Calculated properties

Within DFT (r2SCAN), a complex of a C-on-Si antisite defect and Ge substituting for Si (C(Si)–Ge(Si)) in 4H-silicon carbide (4H polytype, charge 0, Cs symmetry, atom: the defect's C, with 4 C as neighbours) is found to have an on-site force constant (stiffest axis, with all other atoms held) of 22.1 eV/Å², an on-site force constant (middle axis, with all other atoms held) of 21.2 eV/Å² and an on-site force constant (softest axis, with all other atoms held) of 20.8 eV/Å². A complex of C substituting for O and Si substituting for Hf (C(O)–Si(Hf)) in monoclinic hafnium oxide (charge +3, at a 3-fold site of O, C1 symmetry, atom: the defect's C, with 2 O, 1 Si and 1 Hf as neighbours) was studied in DFT (r2SCAN), where its on-site force constant (stiffest axis, with all other atoms held) equals 49.2 eV/Å², its on-site force constant (middle axis, with all other atoms held) equals 35.7 eV/Å² and its on-site force constant (softest axis, with all other atoms held) equals 15.1 eV/Å². Interstitial O next to interstitial O in monoclinic ZrO2 (P21/c) (charge +2, C1 symmetry, atom: the defect's O with the longer distance to its nearest O, with 1 O and 3 Zr as neighbours) was studied in DFT (r2SCAN), where its on-site force constant (stiffest axis, with all other atoms held) equals 25.7 eV/Å², its on-site force constant (middle axis, with all other atoms held) equals 10.2 eV/Å² and its on-site force constant (softest axis, with all other atoms held) equals 3.43 eV/Å². Within DFT (r2SCAN), a complex of an Au substitutional and a B substitutional (Au(Si)–B(Si)) in diamond cubic silicon (charge 0, Cs but nearly C3v symmetry, atom: the defect's B, with 3 Si and 1 Au as neighbours) (remark: the ground state's spin is unsure; a nearby empty level may soften the modes too much; another spin is lower in r2SCAN) is found to have an on-site force constant (stiffest axis, with all other atoms held) of 13.8 eV/Å², an on-site force constant (middle axis, with all other atoms held) of 12.1 eV/Å² and an on-site force constant (softest axis, with all other atoms held) of 7.03 eV/Å². The N interstitial (Nᵢ) in monoclinic IGZO (P2/m) (Ga and Zn ordered in rows, charge +2, C1 symmetry, atom: the defect's N, with 2 O and 1 In as neighbours) was studied in DFT (r2SCAN) (remark: further local modes may be missing), where its on-site force constant (stiffest axis, with all other atoms held) equals 50.9 eV/Å², its on-site force constant (middle axis, with all other atoms held) equals 32.2 eV/Å² and its on-site force constant (softest axis, with all other atoms held) equals 2.27 eV/Å². Within DFT (r2SCAN), Si substituting for Zn (Si(Zn)) in wurtzite zinc oxide (P6₃mc) (charge +2, C3v symmetry, atom: the defect's Si, with 4 O as neighbours) is found to have an on-site force constant (stiffest axis, with all other atoms held) of 39.3 eV/Å², an on-site force constant (middle axis, with all other atoms held) of 39.2 eV/Å² and an on-site force constant (softest axis, with all other atoms held) of 38.0 eV/Å². A complex of P substituting for Si and the H interstitial (P(Si)–Hᵢ) in hafnon (hafnium silicate) (charge -2, C1 symmetry, atom: the defect's H, with 2 Si as neighbours) was studied in DFT (r2SCAN) (remark: the structure may be metastable in r2SCAN), where its on-site force constant (stiffest axis, with all other atoms held) equals 15.3 eV/Å², its on-site force constant (middle axis, with all other atoms held) equals 6.90 eV/Å², its on-site force constant (softest axis, with all other atoms held) equals 3.76 eV/Å² and its harmonic zero-point energy with H less that with D equals 79 meV. Within DFT (r2SCAN), interstitial H next to interstitial H in β-Ga2O3 (C2/m) (charge 0, Cs symmetry, atom: the other of the defect's two H, with 1 H as neighbours) (remark: the structure may be metastable in r2SCAN) is found to have an on-site force constant (stiffest axis, with all other atoms held) of 37.0 eV/Å², an on-site force constant (middle axis, with all other atoms held) of 2.91 eV/Å², an on-site force constant (softest axis, with all other atoms held) of 2.13 eV/Å² and a harmonic zero-point energy with H less that with D of 73 meV.